Calculated properties

compound	space group	theory	result	observed
CaPd2Si	Pnma	r²SCAN	calculated density 6.61 g/cm3; formation energy with respect to competing phases -27 meV/atom; atomization energy per atom 4.58 eV atom⁻¹; N(EF) 0.36 per eV per atom	-
Eu₅As₂Te	#140	GGA-PBE	calculated density 7.19 g/cm3; formation energy with respect to competing phases 16 meV/atom; atomization energy per atom 3.42 eV atom⁻¹; N(EF) 0.70 per eV per atom	-
Co₂PtO₅	#15	r²SCAN	calculated density 8.49 g/cm3; formation energy with respect to competing phases 94 meV/atom; atomization energy per atom 4.64 eV atom⁻¹	-
hexagonal CsAlF₄	-	GGA-PBE	calculated density 3.84 g/cm3; formation energy with respect to competing phases 7 meV/atom; atomization energy per atom 4.80 eV atom⁻¹	-
V₂CoBe₃	#166	r²SCAN	calculated density 5.15 g/cm3; formation energy with respect to competing phases 18 meV/atom; atomization energy per atom 4.47 eV atom⁻¹; N(EF) 0.70 per eV per atom	-
solid hydrogen peroxide (H₂O₂)	-	r²SCAN	calculated density 1.86 g/cm3; formation energy with respect to competing phases 272 meV/atom; atomization energy per atom 3.11 eV atom⁻¹	density = 1.6436 g/cm³ (solid, 273 K), cohesive energy = 2.9044 eV per atom (tetragonal, 0 K)
Li3Ti4O9	C2/m	r²SCAN	calculated density 3.83 g/cm3; atomization energy per atom 6.04 eV atom⁻¹; N(EF) 0.16 per eV per atom	-
SrPdS₂	#63	r2SCAN+rVV10	calculated density 4.66 g/cm3; atomization energy per atom 4.51 eV atom⁻¹	-
HgP₂N₄	#82	r2SCAN+rVV10	calculated density 6.40 g/cm3; formation energy with respect to competing phases 79 meV/atom; atomization energy per atom 4.14 eV atom⁻¹	-
CuTaF₆	#225	r²SCAN	calculated density 4.36 g/cm3; formation energy with respect to competing phases 72 meV/atom; atomization energy per atom 5.03 eV atom⁻¹	-
K₂NiAs₂	#63	r2SCAN+rVV10	calculated density 3.54 g/cm3; atomization energy per atom 2.93 eV atom⁻¹; N(EF) 0.458 per eV per atom	-
sinoite (Si₂ON₂)	-	r2SCAN+rVV10	calculated density 2.83 g/cm3; formation energy with respect to competing phases -17 meV/atom	density = 2.84 g/cm³ (sinoite, calculated from X-ray cell)
Na2CrO4-type LiCoPO₄	-	r2SCAN+U	calculated density 3.89 g/cm3; formation energy with respect to competing phases -4 meV/atom	-
orthorhombic Co₂Si	-	GGA-PBE	calculated density 7.60 g/cm3; formation energy with respect to competing phases -21 meV/atom; atomization energy per atom 5.31 eV atom⁻¹; N(EF) 0.87 per eV per atom	density = 7.28 g/cm³ (C37)
Li₂TiTeO₆	#34	GGA-PBE	calculated density 4.37 g/cm3; formation energy with respect to competing phases 0 meV/atom; atomization energy per atom 4.95 eV atom⁻¹	-
Hf₂CH	#156	r²SCAN	calculated density 12.23 g/cm3; atomization energy per atom 6.50 eV atom⁻¹; N(EF) 0.41 per eV per atom	-
ThMn₂Ga₂	#139	r²SCAN	calculated density 8.32 g/cm3; atomization energy per atom 4.09 eV atom⁻¹; N(EF) 0.419 per eV per atom	-
NiFeOF₃	#31	r2SCAN+U	calculated density 4.34 g/cm3; formation energy with respect to competing phases 37 meV/atom	-
MgSO₄	#82	r²SCAN	calculated density 1.95 g/cm3; formation energy with respect to competing phases 63 meV/atom; atomization energy per atom 4.73 eV atom⁻¹	MgSO4 (phase not stated): density = 2.96 g/cm³, cohesive energy = 2708.1 kJ/mol, or 4.6779 eV per atom (298 K)
NaScP₂Se₆	#13	r²SCAN	calculated density 3.70 g/cm3; formation energy with respect to competing phases 27 meV/atom; atomization energy per atom 3.52 eV atom⁻¹	-
LiEu₂CuN₂	#136	r²SCAN	calculated density 6.86 g/cm3; formation energy with respect to competing phases 20 meV/atom; atomization energy per atom 4.00 eV atom⁻¹; N(EF) 0.34 per eV per atom	-
La2ZnTiO6	P21/c	r²SCAN	calculated density 6.54 g/cm3; formation energy with respect to competing phases -2 meV/atom; atomization energy per atom 6.38 eV atom⁻¹	-
KBrO3	R3m	r²SCAN	calculated density 3.28 g/cm3; atomization energy per atom 2.81 eV atom⁻¹	density = 3.27 g/cm³ (hexagonal, 298 K)
Na3Tm5Ag2Te10	P-3m1	HSEsol	calculated density 6.92 g/cm3; formation energy with respect to competing phases 9 meV/atom	-
K₂CoPdF₆	#83	r2SCAN+U	calculated density 4.13 g/cm3	-
Pt2CuSi	Fm-3m	r²SCAN	calculated density 14.83 g/cm3; formation energy with respect to competing phases 210 meV/atom; atomization energy per atom 5.35 eV atom⁻¹; N(EF) 0.41 per eV per atom	-
Hf₄Co₂Cd₂In₃	#10	r²SCAN	calculated density 10.73 g/cm3; formation energy with respect to competing phases 15 meV/atom; atomization energy per atom 4.28 eV atom⁻¹; N(EF) 0.54 per eV per atom	-
Cs₃FeO₄	#32	r2SCAN+U	calculated density 2.50 g/cm3	-
Lu₂Mn₃Se₆	#21	r2SCAN+rVV10	calculated density 6.03 g/cm3; formation energy with respect to competing phases 109 meV/atom; atomization energy per atom 4.60 eV atom⁻¹	-
Sr₃Ir₂O₉	#166	r²SCAN	calculated density 7.43 g/cm3; formation energy with respect to competing phases -23 meV/atom; atomization energy per atom 5.11 eV atom⁻¹	-
HgPt(CN)₂	#139	r2SCAN+rVV10	calculated density 7.73 g/cm3; formation energy with respect to competing phases 510 meV/atom; atomization energy per atom 4.85 eV atom⁻¹	-
Ca₂NI	#166	r2SCAN+rVV10	calculated density 4.09 g/cm3; formation energy with respect to competing phases -87 meV/atom; atomization energy per atom 4.09 eV atom⁻¹	-